Calculations on the (010) surface of LiAgBi2O4 in Iba2 with r2SCAN+rVV10 yield a surface energy of 0.9 J/m².
With r2SCAN+U, we obtain for the (11-20) surface of InMoO3 in R3c a surface energy of 1.7 J/m².
With r²SCAN, we obtain for a (111) slab of Ti3ZnBi2Sr2O12 in C2, no. 5 a surface energy of 0.9 J/m².
With r2SCAN+rVV10, we obtain for a (301) slab of Sn2TlBr5 in I4/mcm, no. 140 a surface energy of 0.3 J/m².